Computed values

crystal  symmetry  case  method  result
TaNbCrFe(110) surface  P4mm, tetragonal  6.5 Å thick  HISS  total magnetic moment per atom 0.69 μB per atom
Sc2HfIr3(110) surface  P4/mmm, tetragonal  4.4 Å thick  PET-MAD-S 1.6 (machine-learned potential)  surface energy γ 1.95 J/m2
Ni5Si  Cmmm, orthorhombic  -  AM05  average DOS within approximately ±0.2 eV of the Fermi level 1.266 states/eV per atom; spin polarization near the Fermi level -9.91 %; highest spin moment of any atom 0.067 μB
HfTaTi2Se8  Cm, monoclinic  two-dimensional crystal, 2L  rVV10  average DOS within approximately ±0.2 eV of the Fermi level 0.437 states/eV per atom
Y2IrNi3  R-3m  neutral Ni vacancy, 24-atom cell, from the pure elements  r²SCAN  formation energy E_f 2.00 eV
MnAlSi(001) surface  P4/nmm, tetragonal  11.4 Å thick  HSE  calculated energy band gap 0.00 eV
Hg3Zn2Se2Te3  Cm, monoclinic  -  r2SCAN0  calculated maximum gap around the Fermi energy 1.417 eV; calculated energy of the lowest unoccupied state relative to the highest occupied state 1.417 eV
MgScNi  -  (001)-oriented slab, roughly 8 angstroms thick, using the ordered phase's crystallographic axes  HSEsol+SOC  average DOS within approximately ±0.2 eV of the Fermi level 0.688 states/eV per atom
Zr2TaGe6(001) surface  C222, orthorhombic  6.9 Å thick  r²SCAN  average DOS within approximately ±0.2 eV of the Fermi level 0.655 states/eV per atom
BaTiNiAs2(100) surface  I-4m2, tetragonal  10.0 Å thick  HSE  total magnetic moment per atom 0.11 μB per atom
Mg2Cd2Zn4Te3Se5  Pm, monoclinic  -  HSE  enthalpy of formation -0.82 eV atom⁻¹
Cu2CrSe4  P-42m, tetragonal  two-dimensional crystal, 2L  vdW-DF-cx  ionization energy 4.97 eV
YZrZn2(110) surface  P4/mmm, tetragonal  9.6 Å thick  HSE  average DOS within approximately ±0.2 eV of the Fermi level 0.587 states/eV per atom
PtV2Se6  C2/m  -  PBEsol+DMFT  maximum long-time d-shell magnetic moment in the paramagnetic phase 0.848 μB; largest instantaneous d-electron local moment 1.995 μB; quasiparticle mass renormalization 1.852
YRu2Ge2  I4/mmm, tetragonal  silicon substituting for germanium (Si_Ge), substituted fraction x = 1/10  r²SCAN  lattice parameter a 4.234 angstrom; lattice parameter c 9.775 angstrom; average nearest-neighbor distance at the 5-coordinate dopant site 2.390 angstrom; ΔV/V (per-atom volumes) -0.655 %
palladium monosulfide  P63/mmc, hexagonal  -  PBEsol+DMFT  maximum long-time d-shell magnetic moment in the paramagnetic phase 0.073 μB; largest instantaneous d-electron local moment 0.931 μB; quasiparticle mass renormalization 1.123